- 2H-tungsten ditelluride, uniaxially strained by +0.8% along [0001]: vdW-DF-cx energy relative to the unstrained cell 0.475 meV/atom, uniaxial stress, positive in tension 0.570 GPa
- hexagonal palladium silicide (Pd2Si3) [P63/mmc, No. 194], uniaxially strained by +2.4% along [0001]: PET-OMat-S (machine-learned potential) energy relative to the unstrained cell 4.000 meV/atom, uniaxial stress, positive in tension 3.033 GPa
- monoclinic Mg6SSe2Te3 [Pm, No. 6], biaxial ε∥ = -2.4%, (100) plane: r2SCAN energy relative to the unstrained cell 7.076 meV/atom, mean in-plane stress, positive in tension -1.627 GPa
- B5N3PAs [Imm2], +2.25% shear strain between [001] and [100]: r2SCAN+SOC energy relative to the unstrained cell 3.262 meV/atom, shear stress 5.579 GPa
- rhombohedral ordered W0.5Mo0.5O3 [R3m, No. 160], uniaxially strained by -1% along [0001]: mBEEF energy relative to the unstrained cell 0.706 meV/atom, uniaxial stress, positive in tension -1.372 GPa
- zinc-blende SiGe [F-43m], +1.5% uniaxial strain along [110]: SevenNet-l3i5 (machine-learned potential) energy relative to the unstrained cell 1.602 meV/atom, uniaxial stress, positive in tension 1.560 GPa
- orthorhombic scandium gallium phosphide (Sc2GaP) [Cmcm, No. 63], biaxial ε∥ = -0.5%, (001) plane: MACE-MPA-0 (machine-learned potential) energy relative to the unstrained cell 0.472 meV/atom, mean in-plane stress, positive in tension -0.773 GPa
- tetragonal intermetallic WPtAg [P4/nmm, No. 129], biaxial ε∥ = +2.4%, (001) plane: EAM (force field) energy relative to the unstrained cell 3.019 meV/atom, mean in-plane stress, positive in tension 0.899 GPa
- β-cristobalite silica [I-42d, No. 122], biaxial ε∥ = +3%, (110) plane: r2SCAN+D3(BJ) energy relative to the unstrained cell 7.393 meV/atom, mean in-plane stress, positive in tension 2.651 GPa
- tetragonal tungsten trioxide (WO3) [P-421m, No. 113], biaxial ε∥ = +0.75%, (001) plane: PBEsol energy relative to the unstrained cell 0.887 meV/atom, mean in-plane stress, positive in tension 1.198 GPa
- cubic lithium oxide (Li2O) [Fm-3m, No. 225], biaxial ε∥ = -1.5%, (110) plane: WC energy relative to the unstrained cell 2.211 meV/atom, mean in-plane stress, positive in tension -2.989 GPa
- tetragonal silver aluminum selenide (AgAlSe2) [P-4m2, No. 115], biaxial ε∥ = +1.2%, (001) plane: PBEsol energy relative to the unstrained cell 0.995 meV/atom, mean in-plane stress, positive in tension 0.682 GPa
- hexagonal CdBaOPo [P63mc, No. 186], +2.25% biaxial (10-10) strain at constant perpendicular cell length: vdW-DF2 energy relative to the unstrained cell 7.569 meV/atom, mean in-plane stress, positive in tension 1.575 GPa
- rhombohedral indium monosulfide (InS) [R-3m, No. 166], under +4.5% shear between [11-20] and [0001]: r2SCAN+D3(BJ)-ATM energy relative to the unstrained cell 1.642 meV/atom, shear stress 0.431 GPa
- rhombohedral ordered Hg0.2Zn0.8Te [R3m, No. 160], uniaxially strained by +3% along [1-100]: r2SCAN+D4 energy relative to the unstrained cell 4.844 meV/atom, uniaxial stress, positive in tension 1.773 GPa
- monoclinic magnesium lanthanum titanium oxide (MgLa2TiO6) [C2/m, No. 12], uniaxially strained by -1.2% along [001]: CHGNet 0.3.0+D3(BJ) (machine-learned potential) energy relative to the unstrained cell 1.109 meV/atom, uniaxial stress, positive in tension -2.438 GPa
- cubic cesium potassium gold chloride (CsK3AuCl3) [Pm-3m, No. 221], biaxial ε∥ = -1.5%, (111) plane: SCAN+rVV10 energy relative to the unstrained cell 1.072 meV/atom, mean in-plane stress, positive in tension -0.292 GPa
- monoclinic carbon dioxide (CO2) [C2, No. 5], biaxial ε∥ = -2%, (001) plane: SevenNet-l3i5 (machine-learned potential) energy relative to the unstrained cell 6.240 meV/atom, mean in-plane stress, positive in tension -5.341 GPa
- monoclinic Al2Ga2As3Sb [C2, No. 5], biaxial ε∥ = -1%, (001) plane: r2SCAN energy relative to the unstrained cell 2.037 meV/atom, mean in-plane stress, positive in tension -1.357 GPa
- skutterudite iridium triantimonide, biaxial ε∥ = -1.6%, (111) plane: PET-MAD-S 1.6 (machine-learned potential) energy relative to the unstrained cell 7.107 meV/atom, mean in-plane stress, positive in tension -2.862 GPa
- monoclinic PbZr2GeS6Se2 [Cm, No. 8], biaxial ε∥ = +1%, (100) plane: r2SCAN+D3(BJ) energy relative to the unstrained cell 1.231 meV/atom, mean in-plane stress, positive in tension 0.837 GPa
- trigonal ordered Sn0.25Si0.75 [P-3m1, No. 164], uniaxially strained by +1.5% along [0001]: PBEsol energy relative to the unstrained cell 2.445 meV/atom, uniaxial stress, positive in tension 2.286 GPa
- cubic Al4N3P [P-43m, No. 215], +2.25% biaxial (001) strain at constant perpendicular cell length: PET-MAD-S 1.6 (machine-learned potential) energy relative to the unstrained cell 14.79 meV/atom, mean in-plane stress, positive in tension 8.013 GPa
- tetragonal intermetallic CoNi2 [I4/mmm, No. 139], biaxial ε∥ = +1%, (001) plane: EAM (force field) energy relative to the unstrained cell 1.498 meV/atom, mean in-plane stress, positive in tension 2.011 GPa
- rhombohedral intermetallic Sc4Au3In [R-3m, No. 166], +2% biaxial (10-10) strain at constant perpendicular cell length: PET-OMat-S (machine-learned potential) energy relative to the unstrained cell 9.713 meV/atom, mean in-plane stress, positive in tension 3.612 GPa
- monoclinic potassium tin hafnium selenide (K2SnHfSe4) [P2/m, No. 10], under +1.12% shear between [100] and [010]: r2SCAN+SOC energy relative to the unstrained cell 0.349 meV/atom, shear stress 0.354 GPa
- orthorhombic palladium tetrafluoride (PdF4) [Fdd2, No. 43], biaxial ε∥ = +1.6%, (001) plane: r2SCAN energy relative to the unstrained cell 1.904 meV/atom, mean in-plane stress, positive in tension 1.538 GPa
- Li2MgCdBiSb [Pmm2], +3.6% shear strain between [001] and [100]: PET-MAD-S 1.6 (machine-learned potential) energy relative to the unstrained cell 3.039 meV/atom, shear stress 1.057 GPa
- Ga4BAs5 [R3m], +1% uniaxial strain along [11-20]: GFN1-xTB (tight binding) energy relative to the unstrained cell 0.525 meV/atom, uniaxial stress, positive in tension 0.779 GPa
- zinc-blende magnesium telluride, uniaxially strained by +2.4% along [001]: PBEsol energy relative to the unstrained cell 1.252 meV/atom, uniaxial stress, positive in tension 0.523 GPa
- trigonal silicon phosphide (SiP) [P-3m1, No. 164], +2% biaxial (0001) strain at constant perpendicular cell length: PET-OMat-S+D3(BJ) (machine-learned potential) energy relative to the unstrained cell 9.834 meV/atom, mean in-plane stress, positive in tension 3.968 GPa
- zinc-blende boron phosphide [F-43m, No. 216], biaxial ε∥ = -1%, (110) plane: BLYP energy relative to the unstrained cell 3.144 meV/atom, mean in-plane stress, positive in tension -4.144 GPa